Relaxed structures from a DFT study of the gas-phase protolysis VOCl3 + (CH3)2NNH2 → VO(CH3N(CH3)NH)Cl2 + HCl

They can include metastable forms and fragments. Learned potentials proposed many of the starting structures.

A free molecule (2 C, 2 Cl, 7 H, 2 N, 1 O and 1 V atoms, singlet), relaxed in ωB97X-D3(BJ):
15
pbc="F F F"
V -1.399 -0.711 0.751
C 1.528 -0.123 0.4
H 2.307 -0.083 -0.379
H 1.69 0.684 1.128
H 1.559 -1.084 0.927
N 0.205 0.054 -0.214
C 0.08 1.301 -0.98
H -0.933 1.364 -1.393
H 0.25 2.151 -0.307
H 0.815 1.301 -1.8
N -0.39 -1.038 -0.834
H 0.214 -1.856 -0.796
Cl -3.215 -1.754 0.138
Cl -2 1.29 1.471
O -0.711 -1.494 1.889

The reactants' complex (2 C, 3 Cl, 8 H, 2 N, 1 O and 1 V atoms, singlet), relaxed in ωB97X-D3(BJ):
17
pbc="F F F"
V -1.414 -0.583 1.075
Cl -1.294 1.483 1.797
Cl -2.211 -1.404 -0.816
Cl -3.269 -0.992 2.141
O -0.417 -1.522 1.769
C 1.452 0.543 0.559
H 2.323 0.687 -0.097
H 1.694 -0.191 1.338
H 1.165 1.487 1.032
N 0.324 0.033 -0.255
C -0.029 1.037 -1.277
H -0.823 0.635 -1.919
H -0.393 1.94 -0.772
H 0.858 1.265 -1.887
N 0.863 -1.11 -0.962
H 0.084 -1.509 -1.48
H 1.086 -1.799 -0.246
